First-principles data

## rhombohedral Eu1 Pb1 Se1 Te1 (space group R3m), ε_biax = +1.5% in the (0001) plane, all other strains zero
GGA-PBEsol results
calculated band gap: 0.00 eV